With r2SCAN+rVV10, we obtain for the reaction [C5H7O2]* + Mo(NMe2)4 → NMe2* + [C5H7O2]Mo(NMe2)3* (Mo(NMe2)4 = tetrakis(dimethylamido)molybdenum) at a full inhibitor layer of acetylacetone (enol) (bound by Hacac → C5H7O2* + ½ H2; 3.4 per nm²) on bare TiN(100) (1.78 nm² cell) (remark: not checked against measurements; a structure isn't fully relaxed; from a constrained structure, not a true saddle; its electronic state is in doubt) an E_TS relative to the separated reactants of 3.46 eV and an activation barrier from the adsorbed state of 4.02 eV.

Calculations on an H atom (of a hydroxyl; nearest O at 0.974 and 2.03 Å; its O has Ga at 1.93 Å (which has 4 O), In at 2.22 Å (5 O)) at interstitial H (charge -1; as a hydroxyl; nearest metals In at 2.6 Å, Ga at 2.6 Å, Ga at 3.1 Å, In at 3.3 Å and Ga at 3.4 Å) in a-InGaZnO4 at a low density of 5.53 g/cm³ with LAK on r2SCAN geometries (remark: such values missed their lab check, which had only other elements; a learned potential made the glass; metals trap two of the electrons, and in HSE06 such forms are almost never as stable as charge +1) yield a ²H QCC (C_Q) of 0.272 MHz and a η_Q of 0.08.